An O atom (bonded to 1 In, 1 Ga and 1 Zn; 3.90 Å from the defect) at interstitial H (charge +1; as a hydroxyl; nearest metals Ga at 2.3 Å, Ga at 2.6 Å, In at 2.8 Å, In at 3.1 Å and In at 3.1 Å) in a-InGaZnO₄ obtained at a quenching rate of 3 K ps⁻¹ was studied in r2SCAN (remark: not checked against measurements; a learned potential made the glass; without the cell's charged background, about 0.2 eV higher per unit of positive charge; with the core hole its sign may differ), where its initial-state O 1s binding-energy shift (relative to its element's mean in the defect-free film) equals -0.46 eV and its initial-state O 1s binding-energy shift (relative to the same atom without the defect) equals 0.08 eV.